Computed values

A surface Zn atom (bonded to 3 O, and to O of the adsorbate; 1.4 Å below the adsorbate-free surface's top heavy atom) beside intact adsorbed iPrOH on hydroxylated wurtzite ZnO(0001), with 5.6 bridging OH per nm² (coverage 0.92 per nm²) was studied in r²SCAN ΔSCF on r²SCAN+rVV10 geometries (remark: the slab has an unscreened polarization field; at best metastable, as a reacted form is lower; a bond of the surface opens), where its final-state (screening) part of the Zn 2p3/2 shift (relative to the substrate's own line) equals 0.14 eV.